Computed values

| formula | case | functional | remark | NQCC C_Q for Ga-71 [MHz] |
|---|---|---|---|---|
| InGaZnO4 (amorphous, low density, 5.24 g/cm³) | Ga atom (bonded to 4 O at 1.82 to 1.85 Å), quenched structure 5, no defects | r2SCAN with semicore states | such values missed their lab check; a learned potential made the glass | -15.1 |